Calculated properties

Crystal	Symmetry	System	Theory	Remark	Work function [eV]
WTaS₄	Pmmn, orthorhombic	ultrathin sheet, 3-layer	PBEsol	-	5.91
SnRu₅Sc₆ (001)	Immm, orthorhombic	13.5 Å thick layer	r2SCAN	-	3.94
MoRu2	P63/mmc	(0001) surface, 13.0 Å film	PBEsol	-	4.73
ZnScLa₂ (110)	P4mm, tetragonal	7.5 Å thick layer	HSE06	-	2.98
ordered Mg₀.₅Cd₀.₅Te (010)	C2/m, monoclinic	10.5 Å thick layer	r2SCAN	-	4.83
AlZn₂Cu₅	-	slab model of the (100) surface, thickness ≈ 7 Å, indexed as {110} in the underlying tetragonal cell, Ga substituted for the outermost Al	HISS	-	4.35
HfIr2In	I4/mmm	(100) surface, 8.6 Å film	r2SCAN+D3(BJ)+SOC	-	4.33
GaRu₄Sc₅ (110)	P4/mmm, tetragonal	9.1 Å thick layer	LDA	-	3.88
AlYMg (101̄0)	P6₃/mmc, hexagonal	17.4 Å thick layer	LDA	-	3.69
AlCu₃Co (110)	I4mm, tetragonal	3.8 Å thick layer	PBEsol	-	4.61
TlOsOCl₄	-	ultrathin sheet	PBEsol	-	6.31
hexagonal FeGe	P6/mmm	(10-11) surface, 4.8 Å film	PBEsol	-	4.79
GaCo₃Ti₂ (101̄0)	P3̄m1, trigonal	7.1 Å thick layer	r2SCAN+rVV10	doubtful	4.17
copper germanium sulfide (010)	Imm2, orthorhombic	11.0 Å thick layer	SG4	doubtful	4.59
CrNi4	I4/m	(001) surface, 3.4 Å film	r2SCAN	-	4.53
AlPt₂Sc₃ (100)	Immm, orthorhombic	7.1 Å thick layer	HISS+SOC	-	3.49
Al₄CuIr₅ (110)	P4/mmm, tetragonal	8.4 Å thick layer	HISS	-	5.09
Fe2Pt3Ni	P4/mmm	(101) surface, 10.4 Å film	r2SCAN	-	4.59
Ga₂ZnTi₅ (100)	I4/mmm, tetragonal	4.0 Å thick layer	HSE06	-	4.02
ScLa₂Te₂S₂ (100)	I4/mmm, tetragonal	7.2 Å thick layer	r2SCAN	-	3.09
IrCo	I41/amd	(001) surface, 5.6 Å film	HISS	doubtful	4.68
TaTiSb (001)	I4/mmm, tetragonal	7.1 Å thick layer	PBEsol	-	3.57
AlRh₅Ti₄ (101)	P4/mmm, tetragonal	5.7 Å thick layer	PBEsol	-	4.13
MnMoV₂ (110)	F4̄3m, cubic	4.2 Å thick layer	HSE06	-	4.55